compound  system  method  result
second transition state for hydrolysis of the Si–O bond in the SiO₂ cluster model Si(OSiH₃)F₂-OSiH₃ in water  1 further explicit water, in pure water, associative path; at this point: 2 H transfers  B3LYP-D4/C-PCM  Si–O distance to the leaving group 1.740 Å; imaginary frequency magnitude 173 cm-1
third intermediate in the aqueous cleavage of the Si-O bond of Si(NH2)3-OSiH3 (a cluster model of silicon oxynitride) by H2F3⁻  3 further explicit waters, etchant at 1 mol/L, associative path; at this point: adduct  B3LYP-D4/C-PCM  Si–O distance to the leaving group 1.769 Å; Si-F bond length (entering group) 1.750 Å; ∠(new ligand–central atom–leaving group) 89 degrees